{"formula": "cubic strontium hafnium oxide", "sg": "Pm-3m, No. 221", "case": "under an applied pressure of 4.5 GPa", "xc": "r2SCAN", "a [Å]": 4.085, "ρ [g/cm³]": 7.654, "mean nearest-neighbor separation [Å]": 2.212, "Hf-site bond length averaged over the 6 nearest neighbours [Å]": 2.042, "lab value": "SrHfO3 (E2_1 (perovskite type), Pm-3m) at ambient pressure: a = 4.08 Å (listed as cubic, diffraction); SrHfO3 (perovskite) at ambient pressure: density 7.74 g/cm³ (from unit-cell volume)"}
{"formula": "MoSSe", "sg": "P-6m2, No. 187", "xc": "PBE+D3(BJ)", "a [Å]": 3.211, "c-axis lattice parameter [Å]": 12.41, "ρ [g/cm³]": 6.205, "mean nearest-neighbor separation [Å]": 2.464, "shortest Se–neighbor distance in the first coordination shell [Å]": 2.514, "distance from selenium to the furthest atom in its first coordination sphere [Å]": 2.514}